| Compound | Space group | Case | Functional | Remark | Result |
|---|---|---|---|---|---|
| Rb$_{4}$Au$_{7}$Sn$_{2}$ | R$\bar{3}$m | r²SCAN geometry | PBEsol + Boltzmann transport with a constant mean free path | the same calculation in r2SCAN missed its lab check | apparent carrier density from the size of the mean Hall coefficient at 295 K 0.494 ×10²² cm⁻³; Hall mobility at 295 K per nm of mean free path 2.81 cm²/(V s) |
| Mg$_{2}$Ni$_{3}$P | R$\bar{3}$m | r²SCAN geometry | PBEsol + Boltzmann transport with a constant mean free path | the same calculation in r2SCAN missed its lab check; so anisotropic that a polycrystal's value can lie far from the mean | apparent carrier density from the size of the mean Hall coefficient at 295 K 1.89 ×10²² cm⁻³; Hall mobility at 295 K per nm of mean free path 3.20 cm²/(V s) |
| Cs$_{5}$Hg$_{19}$ | I4/m | r²SCAN geometry | LAK + Boltzmann transport with a constant mean free path | the same calculation in r2SCAN missed its lab check | apparent carrier density from the size of the mean Hall coefficient at 295 K 0.292 ×10²² cm⁻³; Hall mobility at 295 K per nm of mean free path 4.90 cm²/(V s) |
| CuAu$_{3}$ | Pm$\bar{3}$m | r²SCAN geometry | HSE06 + Boltzmann transport with a constant mean free path | the same calculation in r2SCAN missed its lab check | apparent carrier density from the size of the mean Hall coefficient at 295 K 8.24 ×10²² cm⁻³; Hall mobility at 295 K per nm of mean free path 0.702 cm²/(V s) |
| Y$_{2}$RhSi$_{3}$ | P6$_{3}$/mmc | r²SCAN geometry | HSE06 + Boltzmann transport with a constant mean free path | the same calculation in r2SCAN missed its lab check | apparent carrier density from the size of the mean Hall coefficient at 295 K 0.722 ×10²² cm⁻³; Hall mobility at 295 K per nm of mean free path 2.78 cm²/(V s) |
| Li$_{2}$AgSn | F$\bar{4}$3m | r²SCAN geometry | HSE06 + Boltzmann transport with a constant mean free path | the same calculation in r2SCAN missed its lab check | apparent carrier density from the size of the mean Hall coefficient at 295 K 2.59 ×10²² cm⁻³; Hall mobility at 295 K per nm of mean free path 1.98 cm²/(V s) |
| CsCl-type LaZn | Pm$\bar{3}$m | r²SCAN geometry | r2SCAN + Boltzmann transport with a constant mean free path | this method missed its lab check; the lattice has imaginary phonons at 295 K in one or more functionals; the bands' parts of the mean Hall coefficient nearly cancel, so unequal scattering could change even its sign | apparent carrier density from the size of the mean Hall coefficient at 295 K 6.16 ×10²² cm⁻³; Hall mobility at 295 K per nm of mean free path 0.840 cm²/(V s) |
| SrIn$_{4}$ | I4/mmm | r²SCAN geometry | PBEsol + Boltzmann transport with a constant mean free path | the same calculation in r2SCAN missed its lab check; so anisotropic that a polycrystal's value can lie far from the mean | apparent carrier density from the size of the mean Hall coefficient at 295 K 3.07 ×10²² cm⁻³; Hall mobility at 295 K per nm of mean free path 0.750 cm²/(V s) |
| orthorhombic AuTe2Cl | Cmcm, orthorhombic | r2SCAN cell and atomic positions, with b > c > a | PBEsol + Boltzmann transport with a constant mean free path | the same calculation in r2SCAN missed its lab check; without dispersion, so weakly bound layers or chains may lie too far apart; its Fermi surface is small, so slight doping could change this greatly; so anisotropic that a polycrystal's value can lie far from the mean; numerically unsure, as it hardly conducts in one direction | apparent carrier density from the size of the mean Hall coefficient at 295 K 0.0420 ×10²² cm⁻³ |
| Ba$_{3}$Sn$_{5}$ | Cmcm | relaxed using the r2SCAN functional, b the shortest axis and c the longest | LAK + Boltzmann transport with a constant mean free path | the same calculation in r2SCAN missed its lab check | apparent carrier density from the size of the mean Hall coefficient at 295 K 1.70 ×10²² cm⁻³; Hall mobility at 295 K per nm of mean free path 0.903 cm²/(V s) |
| ScPtGa | Pnma | relaxed using the r2SCAN functional, b the shortest axis and c the longest | LAK + Boltzmann transport with a constant mean free path | the same calculation in r2SCAN missed its lab check; so anisotropic that a polycrystal's value can lie far from the mean | apparent carrier density from the size of the mean Hall coefficient at 295 K 8.20 ×10²² cm⁻³; Hall mobility at 295 K per nm of mean free path 0.555 cm²/(V s) |
| Lu2Cu2In | P4/mbm | r2SCAN structure | r2SCAN + Boltzmann transport with a constant mean free path | this method missed its lab check; so anisotropic that a polycrystal's value can lie far from the mean | apparent carrier density from the size of the mean Hall coefficient at 295 K 4.08 ×10²² cm⁻³; Hall mobility at 295 K per nm of mean free path 1.24 cm²/(V s) |
| Lu$_{6}$Ni$_{2}$Ga | Immm | r2SCAN-relaxed structure, a < b < c | HSE06 + Boltzmann transport with a constant mean free path | the same calculation in r2SCAN missed its lab check | apparent carrier density from the size of the mean Hall coefficient at 295 K 1.45 ×10²² cm⁻³; Hall mobility at 295 K per nm of mean free path 1.22 cm²/(V s) |
| Zr6CuBi2 | P-62m | r2SCAN structure | r2SCAN + SOC + Boltzmann transport with a constant mean free path | the same calculation in r2SCAN missed its lab check; so anisotropic that a polycrystal's value can lie far from the mean | apparent carrier density from the size of the mean Hall coefficient at 295 K 0.575 ×10²² cm⁻³; Hall mobility at 295 K per nm of mean free path 5.55 cm²/(V s) |
| Ca$_{3}$Ag$_{8}$ | Im$\bar{3}$m | r²SCAN geometry | r2SCAN + SOC + Boltzmann transport with a constant mean free path | the same calculation in r2SCAN missed its lab check | apparent carrier density from the size of the mean Hall coefficient at 295 K 1.59 ×10²² cm⁻³; Hall mobility at 295 K per nm of mean free path 1.89 cm²/(V s) |
| rock-salt YTe | - | r²SCAN geometry | r2SCAN + Boltzmann transport with a constant mean free path | this method missed its lab check; without dispersion, so weakly bound layers or chains may lie too far apart; the lattice has imaginary phonons at 295 K in one or more functionals | apparent carrier density from the size of the mean Hall coefficient at 295 K 2.13 ×10²² cm⁻³; Hall mobility at 295 K per nm of mean free path 2.41 cm²/(V s) |
| Ba2Pd | Pnma | r2SCAN structure, axes b < a < c | HSE06 + Boltzmann transport with a constant mean free path | the same calculation in r2SCAN missed its lab check; so anisotropic that a polycrystal's value can lie far from the mean | apparent carrier density from the size of the mean Hall coefficient at 295 K 0.756 ×10²² cm⁻³; Hall mobility at 295 K per nm of mean free path 2.30 cm²/(V s) |
| Pt$_{2}$Si$_{3}$ | P6$_{3}$/mmc | r²SCAN geometry | PBEsol + Boltzmann transport with a constant mean free path | the same calculation in r2SCAN missed its lab check | apparent carrier density from the size of the mean Hall coefficient at 295 K 3.94 ×10²² cm⁻³; Hall mobility at 295 K per nm of mean free path 1.20 cm²/(V s) |
| Pd$_{2}$Be | I4/mmm | r²SCAN geometry | HSE06 + Boltzmann transport with a constant mean free path | the same calculation in r2SCAN missed its lab check | apparent carrier density from the size of the mean Hall coefficient at 295 K 15.1 ×10²² cm⁻³; Hall mobility at 295 K per nm of mean free path 0.449 cm²/(V s) |
| Heusler LiNi$_{2}$Sn | - | r²SCAN geometry | PBEsol + Boltzmann transport with a constant mean free path | the same calculation in r2SCAN missed its lab check; the lattice has imaginary phonons at 295 K in one or more functionals | apparent carrier density from the size of the mean Hall coefficient at 295 K 66.9 ×10²² cm⁻³; Hall mobility at 295 K per nm of mean free path 0.128 cm²/(V s) |
| CaPdSn | Pnma | relaxed using the r2SCAN functional, b the shortest axis and c the longest | LAK + Boltzmann transport with a constant mean free path | the same calculation in r2SCAN missed its lab check | apparent carrier density from the size of the mean Hall coefficient at 295 K 3.05 ×10²² cm⁻³; Hall mobility at 295 K per nm of mean free path 1.02 cm²/(V s) |
| MgNi$_{3}$B$_{2}$ | P6$_{4}$22 | r²SCAN geometry | PBEsol + Boltzmann transport with a constant mean free path | the same calculation in r2SCAN missed its lab check; so anisotropic that a polycrystal's value can lie far from the mean | apparent carrier density from the size of the mean Hall coefficient at 295 K 0.472 ×10²² cm⁻³; Hall mobility at 295 K per nm of mean free path 3.36 cm²/(V s) |
| Sr$_{5}$Sn$_{3}$ | I4/mcm | r²SCAN geometry | HSE06 + Boltzmann transport with a constant mean free path | the same calculation in r2SCAN missed its lab check; the structure isn't fully relaxed; its Fermi surface is small, so slight doping could change this greatly | apparent carrier density from the size of the mean Hall coefficient at 295 K 0.0245 ×10²² cm⁻³; Hall mobility at 295 K per nm of mean free path 3.85 cm²/(V s) |
| Nb2CS MAX phase | P63/mmc | r2SCAN structure | LAK + Boltzmann transport with a constant mean free path | the same calculation in r2SCAN missed its lab check; so anisotropic that a polycrystal's value can lie far from the mean | apparent carrier density from the size of the mean Hall coefficient at 295 K 14.2 ×10²² cm⁻³; Hall mobility at 295 K per nm of mean free path 0.364 cm²/(V s) |
| PdSn | Pnma | relaxed using the r2SCAN functional, b the shortest axis and c the longest | HSE06 + Boltzmann transport with a constant mean free path | the same calculation in r2SCAN missed its lab check | apparent carrier density from the size of the mean Hall coefficient at 295 K 3.92 ×10²² cm⁻³; Hall mobility at 295 K per nm of mean free path 0.962 cm²/(V s) |
| YNiB$_{4}$ | I4/mmm | r²SCAN geometry | r2SCAN + Boltzmann transport with a constant mean free path | this method missed its lab check | apparent carrier density from the size of the mean Hall coefficient at 295 K 1.45 ×10²² cm⁻³; Hall mobility at 295 K per nm of mean free path 1.92 cm²/(V s) |
| Sr$_{7}$Au$_{3}$ | P6$_{3}$mc | r²SCAN geometry | r2SCAN + SOC + Boltzmann transport with a constant mean free path | the same calculation in r2SCAN missed its lab check | apparent carrier density from the size of the mean Hall coefficient at 295 K 2.44 ×10²² cm⁻³; Hall mobility at 295 K per nm of mean free path 0.579 cm²/(V s) |
| Ni3Ti-type TiPt$_{3}$ | - | r²SCAN geometry | r2SCAN + Boltzmann transport with a constant mean free path | this method missed its lab check | apparent carrier density from the size of the mean Hall coefficient at 295 K 0.232 ×10²² cm⁻³; Hall mobility at 295 K per nm of mean free path 3.73 cm²/(V s) |
| Ta$_{5}$Ni$_{4}$P$_{4}$ | I4/m | r²SCAN geometry | r2SCAN + SOC + Boltzmann transport with a constant mean free path | the same calculation in r2SCAN missed its lab check | apparent carrier density from the size of the mean Hall coefficient at 295 K 2.85 ×10²² cm⁻³; Hall mobility at 295 K per nm of mean free path 0.848 cm²/(V s) |
| HfI3 | P63/mcm | r2SCAN structure | r2SCAN + SOC + Boltzmann transport with a constant mean free path | the same calculation in r2SCAN missed its lab check; without dispersion, so weakly bound layers or chains may lie too far apart; so anisotropic that a polycrystal's value can lie far from the mean | apparent carrier density from the size of the mean Hall coefficient at 295 K 0.0618 ×10²² cm⁻³ |
| α-WB | I4$_{1}$/amd | r²SCAN geometry | r2SCAN + SOC + Boltzmann transport with a constant mean free path | the same calculation in r2SCAN missed its lab check | apparent carrier density from the size of the mean Hall coefficient at 295 K 4.52 ×10²² cm⁻³; Hall mobility at 295 K per nm of mean free path 1.27 cm²/(V s) |
| Sc3TlC | Pm-3m | r2SCAN structure | PBEsol + Boltzmann transport with a constant mean free path | the same calculation in r2SCAN missed its lab check; its Fermi surface is small, so slight doping could change this greatly | apparent carrier density from the size of the mean Hall coefficient at 295 K 0.0575 ×10²² cm⁻³; Hall mobility at 295 K per nm of mean free path 2.95 cm²/(V s) |